Simulation summary

adsorbed SiClI<sub>3</sub> on the Si-terminated (011) surface of MnP-type RhSi (axis convention b < a < c) was studied in detailed balance with unit sticking on r2SCAN+rVV10//rev-vdW-DF2 (remark: the same calculation in rev-vdW-DF2 missed its lab check on binding energies; some starts fell apart, so it may be short-lived), where its base-10 logarithm of the desorption rate constant in s⁻¹ at 200 °C equals 7.4, its base-10 logarithm of the desorption rate constant in s⁻¹ at 300 °C equals 9.0 and its base-10 logarithm of the desorption rate constant in s⁻¹ at 400 °C equals 10.0.
Within detailed balance with unit sticking on r2SCAN+rVV10//rev-vdW-DF2, TiCl<sub>3</sub>/TiSi(210) (Si termination, lattice parameters b < c < a) (remark: the same calculation in rev-vdW-DF2 missed its lab check on binding energies) is found to have a base-10 logarithm of the desorption rate constant in s⁻¹ at 200 °C of -14.3, a base-10 logarithm of the desorption rate constant in s⁻¹ at 300 °C of -8.7 and a base-10 logarithm of the desorption rate constant in s⁻¹ at 400 °C of -4.8.
TaCl<sub>4</sub>/ε-TaN(10-11) (N-terminated surface) was studied in detailed balance with unit sticking on rev-vdW-DF2 (remark: this method missed its lab check on binding energies), where its base-10 logarithm of the desorption rate constant in s⁻¹ at 200 °C equals -35.4, its base-10 logarithm of the desorption rate constant in s⁻¹ at 300 °C equals -26.0 and its base-10 logarithm of the desorption rate constant in s⁻¹ at 400 °C equals -19.5.
AlH<sub>2</sub>(Me-amd) on Rh(111) (Me-amd: N,N'-dimethylacetamidinate) was studied in detailed balance with unit sticking on r2SCAN+rVV10//rev-vdW-DF2 (remark: the same calculation in rev-vdW-DF2 missed its lab check on binding energies; a bond is so stretched that an adsorbate may be little more than its pieces; some starts fell apart, so it may be short-lived; the slab's lower magnetic state isn't used), where its base-10 logarithm of the desorption rate constant in s⁻¹ at 200 °C equals -26.9, its base-10 logarithm of the desorption rate constant in s⁻¹ at 300 °C equals -19.3 and its base-10 logarithm of the desorption rate constant in s⁻¹ at 400 °C equals -14.0.
adsorbed SiH<sub>3</sub>N(CH<sub>3</sub>)<sub>2</sub> on silicon-terminated MoSi<sub>2</sub>(10-11) (hexagonal polymorph) was studied in detailed balance with unit sticking on rev-vdW-DF2 (remark: this method missed its lab check on binding energies), where its base-10 logarithm of the desorption rate constant in s⁻¹ at 200 °C equals 10.7, its base-10 logarithm of the desorption rate constant in s⁻¹ at 300 °C equals 11.8 and its base-10 logarithm of the desorption rate constant in s⁻¹ at 400 °C equals 12.6.
CpH adsorbed on Si/Ti-terminated Ti5Si3(0001) was studied in detailed balance with unit sticking on r2SCAN+rVV10//rev-vdW-DF2 (remark: the same calculation in rev-vdW-DF2 missed its lab check on binding energies; run without spin, with rev-vdW-DF2's change with spin added; the program warned about an electronic state), where its base-10 logarithm of the desorption rate constant in s⁻¹ at 200 °C equals -7.2, its base-10 logarithm of the desorption rate constant in s⁻¹ at 300 °C equals -2.8 and its base-10 logarithm of the desorption rate constant in s⁻¹ at 400 °C equals 0.2.
Within detailed balance with unit sticking on rev-vdW-DF2, CH3CH2CH3 adsorbed on Ni(111) (remark: this method missed its lab check on binding energies) is found to have a base-10 logarithm of the desorption rate constant in s⁻¹ at 200 °C of 11.7, a base-10 logarithm of the desorption rate constant in s⁻¹ at 300 °C of 12.2 and a base-10 logarithm of the desorption rate constant in s⁻¹ at 400 °C of 12.5.
ZrF4 adsorbed on Si-terminated ZrSi2(021) (axes c < a < b) was studied in detailed balance with unit sticking on r2SCAN+rVV10//rev-vdW-DF2 (remark: the same calculation in rev-vdW-DF2 missed its lab check on binding energies), where its base-10 logarithm of the desorption rate constant in s⁻¹ at 200 °C equals 2.1, its base-10 logarithm of the desorption rate constant in s⁻¹ at 300 °C equals 4.7 and its base-10 logarithm of the desorption rate constant in s⁻¹ at 400 °C equals 6.5.
EtCpH adsorbed on the Ru(10-11) surface (EtCpH: 1-ethylcyclopentadiene) was studied in detailed balance with unit sticking on r2SCAN+rVV10//rev-vdW-DF2 (remark: the same calculation in rev-vdW-DF2 missed its lab check on binding energies), where its base-10 logarithm of the desorption rate constant in s⁻¹ at 200 °C equals -17.1, its base-10 logarithm of the desorption rate constant in s⁻¹ at 300 °C equals -10.7 and its base-10 logarithm of the desorption rate constant in s⁻¹ at 400 °C equals -6.3.
CoI<sub>2</sub> on Si-terminated CoSi<sub>2</sub>(111) was studied in detailed balance with unit sticking on RPBE//rev-vdW-DF2 (remark: the same calculation in rev-vdW-DF2 missed its lab check on binding energies), where its base-10 logarithm of the desorption rate constant in s⁻¹ at 200 °C equals -9.5, its base-10 logarithm of the desorption rate constant in s⁻¹ at 300 °C equals -4.8 and its base-10 logarithm of the desorption rate constant in s⁻¹ at 400 °C equals -1.5.
W(CO)6 adsorbed on W(110) was studied in detailed balance with unit sticking on optB88-vdW//rev-vdW-DF2 (remark: the same calculation in rev-vdW-DF2 missed its lab check on binding energies), where its base-10 logarithm of the desorption rate constant in s⁻¹ at 200 °C equals 12.3, its base-10 logarithm of the desorption rate constant in s⁻¹ at 300 °C equals 13.0 and its base-10 logarithm of the desorption rate constant in s⁻¹ at 400 °C equals 13.5.
Within detailed balance with unit sticking on r2SCAN+rVV10//rev-vdW-DF2, Si<sub>2</sub>Cl<sub>6</sub> on Si-terminated NiSi<sub>2</sub>(111) (remark: the same calculation in rev-vdW-DF2 missed its lab check on binding energies) is found to have a base-10 logarithm of the desorption rate constant in s⁻¹ at 200 °C of 12.2, a base-10 logarithm of the desorption rate constant in s⁻¹ at 300 °C of 13.0 and a base-10 logarithm of the desorption rate constant in s⁻¹ at 400 °C of 13.5.
Within detailed balance with unit sticking on RPBE//rev-vdW-DF2, Zn(N(CH3)2)(C2H5) adsorbed on Mo(110) (remark: the same calculation in rev-vdW-DF2 missed its lab check on binding energies) is found to have a base-10 logarithm of the desorption rate constant in s⁻¹ at 200 °C of 3.4, a base-10 logarithm of the desorption rate constant in s⁻¹ at 300 °C of 5.8 and a base-10 logarithm of the desorption rate constant in s⁻¹ at 400 °C of 7.5.
Within detailed balance with unit sticking on optB88-vdW//rev-vdW-DF2, cyclo[CH2CH2CH2CH2CH2] adsorbed on Si-terminated IrSi(011) (axes b < a < c) (remark: the same calculation in rev-vdW-DF2 missed its lab check on binding energies) is found to have a base-10 logarithm of the desorption rate constant in s⁻¹ at 200 °C of 10.1, a base-10 logarithm of the desorption rate constant in s⁻¹ at 300 °C of 11.1 and a base-10 logarithm of the desorption rate constant in s⁻¹ at 400 °C of 11.7.
Within detailed balance with unit sticking on RPBE//rev-vdW-DF2, SiH<sub>2</sub>I<sub>2</sub> on Si-terminated Mo<sub>3</sub>Si(110) (remark: the same calculation in rev-vdW-DF2 missed its lab check on binding energies; some starts fell apart, so it may be short-lived) is found to have a base-10 logarithm of the desorption rate constant in s⁻¹ at 200 °C of 8.2, a base-10 logarithm of the desorption rate constant in s⁻¹ at 300 °C of 9.8 and a base-10 logarithm of the desorption rate constant in s⁻¹ at 400 °C of 10.8.
AlF<sub>2</sub>I on Al/Ir-terminated IrAl(110) was studied in detailed balance with unit sticking on RPBE//rev-vdW-DF2 (remark: the same calculation in rev-vdW-DF2 missed its lab check on binding energies; a pose with a barely broken bond is lower; some starts fell apart, so it may be short-lived), where its base-10 logarithm of the desorption rate constant in s⁻¹ at 200 °C equals 0.0, its base-10 logarithm of the desorption rate constant in s⁻¹ at 300 °C equals 3.0 and its base-10 logarithm of the desorption rate constant in s⁻¹ at 400 °C equals 5.0.
cyclo[CH2CH2CH2CH2CH2] adsorbed on Cu(111) was studied in detailed balance with unit sticking on r2SCAN+rVV10//rev-vdW-DF2 (remark: the same calculation in rev-vdW-DF2 missed its lab check on binding energies), where its base-10 logarithm of the desorption rate constant in s⁻¹ at 200 °C equals 9.7, its base-10 logarithm of the desorption rate constant in s⁻¹ at 300 °C equals 10.7 and its base-10 logarithm of the desorption rate constant in s⁻¹ at 400 °C equals 11.3.
Within detailed balance with unit sticking on rev-vdW-DF2, adsorbed SiH<sub>3</sub>I on the Si-terminated (011) facet of PtSi (axes chosen so that b < a < c) (remark: this method missed its lab check on binding energies) is found to have a base-10 logarithm of the desorption rate constant in s⁻¹ at 200 °C of 11.0, a base-10 logarithm of the desorption rate constant in s⁻¹ at 300 °C of 11.7 and a base-10 logarithm of the desorption rate constant in s⁻¹ at 400 °C of 12.1.
CoI2 adsorbed on Co/Si-terminated CoSi(100) was studied in detailed balance with unit sticking on r2SCAN+rVV10//rev-vdW-DF2 (remark: the same calculation in rev-vdW-DF2 missed its lab check on binding energies; the slab's lower magnetic state isn't used), where its base-10 logarithm of the desorption rate constant in s⁻¹ at 200 °C equals -23.8, its base-10 logarithm of the desorption rate constant in s⁻¹ at 300 °C equals -16.5 and its base-10 logarithm of the desorption rate constant in s⁻¹ at 400 °C equals -11.4.
Within detailed balance with unit sticking on r2SCAN+rVV10//rev-vdW-DF2, IrI3 adsorbed on the Ir (111) facet (remark: the same calculation in rev-vdW-DF2 missed its lab check on binding energies) is found to have a base-10 logarithm of the desorption rate constant in s⁻¹ at 200 °C of -51.1, a base-10 logarithm of the desorption rate constant in s⁻¹ at 300 °C of -39.0 and a base-10 logarithm of the desorption rate constant in s⁻¹ at 400 °C of -30.4.
Within detailed balance with unit sticking on rev-vdW-DF2, C<sub>2</sub>H<sub>6</sub> on Al/Ni-terminated NiAl(110) (remark: this method missed its lab check on binding energies) is found to have a base-10 logarithm of the desorption rate constant in s⁻¹ at 200 °C of 12.1, a base-10 logarithm of the desorption rate constant in s⁻¹ at 300 °C of 12.3 and a base-10 logarithm of the desorption rate constant in s⁻¹ at 400 °C of 12.4.
Within detailed balance with unit sticking on optB88-vdW//rev-vdW-DF2, Al(CH3CH(CH2)CH3)3 adsorbed on Al-terminated γ-TiAl(110) (remark: the same calculation in rev-vdW-DF2 missed its lab check on binding energies; some starts fell apart, so it may be short-lived) is found to have a base-10 logarithm of the desorption rate constant in s⁻¹ at 200 °C of 7.7, a base-10 logarithm of the desorption rate constant in s⁻¹ at 300 °C of 9.8 and a base-10 logarithm of the desorption rate constant in s⁻¹ at 400 °C of 11.1.
AlHCl<sub>2</sub> on Al-terminated θ-CuAl<sub>2</sub>(001) was studied in detailed balance with unit sticking on optB88-vdW//rev-vdW-DF2 (remark: the same calculation in rev-vdW-DF2 missed its lab check on binding energies), where its base-10 logarithm of the desorption rate constant in s⁻¹ at 200 °C equals -1.2, its base-10 logarithm of the desorption rate constant in s⁻¹ at 300 °C equals 1.9 and its base-10 logarithm of the desorption rate constant in s⁻¹ at 400 °C equals 4.1.
Within detailed balance with unit sticking on optB88-vdW//rev-vdW-DF2, C<sub>2</sub>H<sub>2</sub> adsorbed on Ru/Si-terminated CsCl-type RuSi(110) (remark: the same calculation in rev-vdW-DF2 missed its lab check on binding energies) is found to have a base-10 logarithm of the desorption rate constant in s⁻¹ at 200 °C of -0.8, a base-10 logarithm of the desorption rate constant in s⁻¹ at 300 °C of 2.3 and a base-10 logarithm of the desorption rate constant in s⁻¹ at 400 °C of 4.5.